Calculations on the isolated neutral F–Mg diatomic system (energetically lowest electronic state obtained) with scalar-relativistic r2SCAN (remark: the basis may hold a barely bound electron too tightly) yield an excitation energy from the lowest to the next electron configuration found at 0.125 Å of 0.48 eV. With scalar-relativistic r2SCAN, we obtain for an isolated pair of neutral Mn and In atoms (lowest electronic state found) an excitation energy from the lowest to the next electron configuration found at 1.5 Å of 0.81 eV, an excitation energy from the lowest to the next electron configuration found at 1.6 Å of 0.94 eV, an excitation energy from the lowest to the next electron configuration found at 1.8 Å of 0.79 eV, an excitation energy from the lowest to the next electron configuration found at 2 Å of 0.57 eV, an excitation energy from the lowest to the next electron configuration found at 2.2 Å of 0.09 eV and an excitation energy from the lowest to the next electron configuration found at 2.4 Å of 0.34 eV. With scalar-relativistic r2SCAN, we obtain for the isolated neutral Be–Br diatomic system (energetically lowest electronic state obtained) an excitation energy from the lowest to the next electron configuration found at 0.5 Å of 0.81 eV and an excitation energy from the lowest to the next electron configuration found at 0.6 Å of 0.91 eV. With scalar-relativistic r2SCAN, we obtain for the isolated neutral Rh–Cd diatomic system (energetically lowest electronic state obtained) an excitation energy from the lowest to the next electron configuration found at 2.4 Å of 0.21 eV. Calculations on the isolated neutral Li–Re diatomic system (energetically lowest electronic state obtained) with scalar-relativistic r2SCAN yield an excitation energy from the lowest to the next electron configuration found at 0.9 Å of 0.93 eV, an excitation energy from the lowest to the next electron configuration found at 1 Å of 0.94 eV, an excitation energy from the lowest to the next electron configuration found at 1.1 Å of 0.86 eV, an excitation energy from the lowest to the next electron configuration found at 1.2 Å of 0.89 eV, an excitation energy from the lowest to the next electron configuration found at 1.3 Å of 0.76 eV and an excitation energy from the lowest to the next electron configuration found at 1.4 Å of 0.35 eV. With scalar-relativistic r2SCAN, we obtain for the isolated neutral Ni–Ge diatomic system (energetically lowest electronic state obtained) an excitation energy from the lowest to the next electron configuration found at 1.3 Å of 0.05 eV, an excitation energy from the lowest to the next electron configuration found at 1.4 Å of 0.27 eV, an excitation energy from the lowest to the next electron configuration found at 1.5 Å of 0.49 eV, an excitation energy from the lowest to the next electron configuration found at 1.6 Å of 0.64 eV, an excitation energy from the lowest to the next electron configuration found at 1.8 Å of 0.75 eV and an excitation energy from the lowest to the next electron configuration found at 2 Å of 0.49 eV. Calculations on the isolated neutral F–Na diatomic system (energetically lowest electronic state obtained) with scalar-relativistic r2SCAN yield an excitation energy from the lowest to the next electron configuration found at 0.1 Å of 0.71 eV, an excitation energy from the lowest to the next electron configuration found at 0.125 Å of 0.63 eV, an excitation energy from the lowest to the next electron configuration found at 0.25 Å of 0.92 eV, an excitation energy from the lowest to the next electron configuration found at 0.3 Å of 0.68 eV, an excitation energy from the lowest to the next electron configuration found at 0.35 Å of 0.22 eV and an excitation energy from the lowest to the next electron configuration found at 0.4 Å of 0.31 eV. Calculations on an isolated pair of neutral Ni and Pt atoms (lowest electronic state found) with scalar-relativistic r2SCAN yield an excitation energy from the lowest to the next electron configuration found at 0.6 Å of 0.56 eV, an excitation energy from the lowest to the next electron configuration found at 0.7 Å of 0.24 eV, an excitation energy from the lowest to the next electron configuration found at 0.8 Å of 0.13 eV, an excitation energy from the lowest to the next electron configuration found at 0.9 Å of 0.06 eV, an excitation energy from the lowest to the next electron configuration found at 1 Å of 0.02 eV and an excitation energy from the lowest to the next electron configuration found at 1.1 Å of 0.02 eV.